Calculated properties

crystal, symmetry, system, theory, result, measured
AgMg₂GaS₄, I4̄2m, -, PBEsol, elastic tensor component C33 75.14 GPa; elastic tensor component C44 26.66 GPa; Poisson's ratio from the Hill-averaged bulk and shear moduli 0.362; longitudinal sound velocity v_l (polycrystalline) 5.159 km/s; polycrystalline shear wave velocity 2.401 km/s; elastic Debye temperature θ_D 288.6 K, -
TiMo2GaC2, P63/mmc, -, PBEsol, elastic tensor component C33 394.2 GPa; elastic tensor component C44 164.7 GPa; Poisson's ratio from the Hill-averaged bulk and shear moduli 0.255; longitudinal sound velocity v_l (polycrystalline) 7.419 km/s; polycrystalline shear wave velocity 4.257 km/s; elastic Debye temperature θ_D 618.2 K, -
TiTaCN, R-3m, -, PBEsol, elastic tensor component C33 525.9 GPa; elastic tensor component C44 215.2 GPa; Poisson's ratio from the Hill-averaged bulk and shear moduli 0.230; longitudinal sound velocity v_l (polycrystalline) 7.421 km/s; polycrystalline shear wave velocity 4.394 km/s; elastic Debye temperature θ_D 667.7 K, -
AgCu6In, P-6m2, -, PBEsol, elastic tensor component C33 254.3 GPa; elastic tensor component C44 42.08 GPa; Poisson's ratio from the Hill-averaged bulk and shear moduli 0.352; longitudinal sound velocity v_l (polycrystalline) 4.603 km/s; polycrystalline shear wave velocity 2.200 km/s; elastic Debye temperature θ_D 312.1 K, -
Ti₂RuNiAl₂, P6̄m2, -, PBEsol, "elastic tensor component C33 240.7 GPa; elastic tensor component C44 26.52 GPa; orientationally averaged unscreened plasma frequency 3.896 eV; ab-plane unscreened plasma frequency 3.631 eV; c-axis Drude plasma frequency 4.377 eV; product of resistivity and electron mean free path, averaged over directions 11.25 10⁻¹⁶ Ω m²", -
Ba2H2O2ClBr, P3m1, -, PBEsol, elastic tensor component C33 56.15 GPa; elastic tensor component C44 4.65 GPa; Poisson's ratio from the Hill-averaged bulk and shear moduli 0.362; longitudinal sound velocity v_l (polycrystalline) 3.361 km/s; polycrystalline shear wave velocity 1.561 km/s; elastic Debye temperature θ_D 186.7 K, -
Pd2In, R3m, -, PBEsol, "elastic tensor component C33 276.6 GPa; elastic tensor component C44 61.23 GPa; orientationally averaged unscreened plasma frequency 5.970 eV; ab-plane unscreened plasma frequency 5.982 eV; c-axis Drude plasma frequency 5.945 eV; product of resistivity and electron mean free path, averaged over directions 10.09 10⁻¹⁶ Ω m²", -
zirconium dioxide (ZrO₂), P4₂/nmc, -, r2SCAN, elastic tensor component C33 309.8 GPa; elastic tensor component C44 29.89 GPa; Poisson's ratio from the Hill-averaged bulk and shear moduli 0.331; longitudinal sound velocity v_l (polycrystalline) 6.948 km/s; polycrystalline shear wave velocity 3.495 km/s; elastic Debye temperature θ_D 519.9 K, "Poisson's ratio = 0.31 (298 K, partially stabilised with 3 mol% Y2O3); ZrO2 (phase not stated): longitudinal speed of sound = 7020 m/s (ceramic, sample density 5.70 g/cm3), transverse speed of sound = 3660 m/s (ceramic, sample density 5.70 g/cm3)"
HfW₂N₃, R32, -, PBEsol, elastic tensor component C33 771.0 GPa; elastic tensor component C44 170.7 GPa; Poisson's ratio from the Hill-averaged bulk and shear moduli 0.260; longitudinal sound velocity v_l (polycrystalline) 6.386 km/s; polycrystalline shear wave velocity 3.638 km/s; elastic Debye temperature θ_D 550.1 K, -
MoNb5N6, P-6m2, -, PBEsol, elastic tensor component C33 647.0 GPa; elastic tensor component C44 176.2 GPa; Poisson's ratio from the Hill-averaged bulk and shear moduli 0.264; longitudinal sound velocity v_l (polycrystalline) 8.370 km/s; polycrystalline shear wave velocity 4.741 km/s; elastic Debye temperature θ_D 720.5 K, -
Hf₂Ti₃MoN₆, P3̄m1, -, PBEsol, elastic tensor component C33 471.2 GPa; elastic tensor component C44 209.6 GPa; Poisson's ratio from the Hill-averaged bulk and shear moduli 0.264; longitudinal sound velocity v_l (polycrystalline) 7.437 km/s; polycrystalline shear wave velocity 4.210 km/s; elastic Debye temperature θ_D 644.7 K, -
BaTa₂F₆, P3̄1m, -, PBEsol, elastic tensor component C33 139.3 GPa; elastic tensor component C44 43.83 GPa; Poisson's ratio from the Hill-averaged bulk and shear moduli 0.311; longitudinal sound velocity v_l (polycrystalline) 4.462 km/s; polycrystalline shear wave velocity 2.337 km/s; elastic Debye temperature θ_D 317.7 K, -
SnTi₂Te₆, P3̄1m, -, rVV10, elastic tensor component C33 36.48 GPa; elastic tensor component C44 8.83 GPa; Poisson's ratio from the Hill-averaged bulk and shear moduli 0.371, -
alpha-boron, -, under 2.5 GPa, PBEsol, elastic tensor component C33 626.8 GPa; elastic tensor component C44 207.5 GPa; Poisson's ratio from the Hill-averaged bulk and shear moduli 0.149; longitudinal sound velocity v_l (polycrystalline) 14.13 km/s; polycrystalline shear wave velocity 9.070 km/s; elastic Debye temperature θ_D 1545 K, "B (phase not stated) at ambient pressure: Poisson's ratio = 0.21, longitudinal speed of sound = 14.2 km/s (ceramic, ultrasonic velocity), transverse speed of sound = 9 km/s, Debye temperature = 1250 K (approximate value)"
Sc2ZrGaC, P4/mmm, -, HISS, elastic tensor component C33 330.2 GPa; elastic tensor component C44 95.68 GPa; Poisson's ratio from the Hill-averaged bulk and shear moduli 0.171; longitudinal sound velocity v_l (polycrystalline) 7.402 km/s; polycrystalline shear wave velocity 4.662 km/s; elastic Debye temperature θ_D 586.5 K, -
ordered MgSe₀.₅Te₀.₅, P3m1, -, PBEsol, elastic tensor component C33 60.43 GPa; elastic tensor component C44 11.34 GPa; Poisson's ratio from the Hill-averaged bulk and shear moduli 0.360; longitudinal sound velocity v_l (polycrystalline) 4.014 km/s; polycrystalline shear wave velocity 1.877 km/s; elastic Debye temperature θ_D 203.4 K, -